First-principles data

When the reaction C2H4(g) → C2H4* (addition to dangling bonds; one C atom bonds to each site) at two top atoms that face each other across a trough (bare Si and bare Si) on otherwise H-terminated Si(110) (in-plane supercell area 1.25 nm²) is calculated with r²SCAN+rVV10, the interatomic distance of the shorter of the two new C-Si bonds after the reaction is 1.93 Å and the length of the longer of the two newly formed C–Si bonds in the product is 1.93 Å.